First-principles data

With r2SCAN+rVV10, we obtain for MoOCl4 adsorbed on a full inhibitor layer of ethanol (bound by EtOH → C2H5O* + ½ H2; 6.7 per nm²), less one molecule per cell, on clean (100) surface of TiN (1.78 nm² periodic slab model) a shortest adsorbate–surface Cl–Ti distance (Cl of the adsorbate, Ti of the surface) of 2.39 Å, a shortest adsorbate–surface O–Ti distance (O of the adsorbate, Ti of the surface) of 1.74 Å, a precursor Mo height relative to the top of the undisturbed layer (highest heavy atom) of -1.2 Å and a net Bader charge on the adsorbed molecule of -1.43 e.